1. uncovered (111) face of platinum, surface Pt atom (bonded to 9 Pt, and to O of the adsorbate; 0.1 Å above the adsorbate-free surface's top heavy atom; one of 3 alike) beside intact adsorbed RuO4, coverage 0.94 per nm²: r2SCAN ΔSCF on r2SCAN+rVV10 geometries (remark: its lab check passed, but had no case like this) Pt 4f7/2 core-level binding energy relative to E$_{F}$ (calibrated against one experimental peak) 71.36 eV, platinum 4f7/2 core-electron binding energy shift (ΔCEBE) from the same level in the substrate 0.30 eV, Pt 4f7/2 BE shift from the substrate line (initial-state part only) 0.20 eV, ΔBE_final(Pt 4f7/2) vs. substrate peak 0.10 eV